When InLaMg2Si in I4mm is calculated with PET-OMAD-S (machine-learned potential) (remark: without LO-TO splitting), the highest phonon wavenumber at q = 0 (without LO–TO splitting) is 304 cm-1. We ran optPBE-vdW on a Zn atom occupying a Cu lattice site (ZnCu) in CuF5Hg in C2/m (site fraction 1/4) (remark: doubtful: it includes the strain energy of another functional's geometry) and found that its ΔE_sub is -1.71 eV. When AsTe2 in P-3m1 is calculated with r²SCAN (remark: doubtful), the mean carrier speed at the Fermi energy is 9.320 10⁵ m/s. We ran r²SCAN on a Mo atom occupying a Zn lattice site (MoZn) in NTi2Zn MAX phase (site fraction 1/8) and found that its unit-cell edge length a is 2.977 Å, its cell parameter along the c axis is 13.44 Å, its average bond length at the dopant site (12 nearest neighbors) is 2.885 Å and its change in average atomic volume is -0.780 %.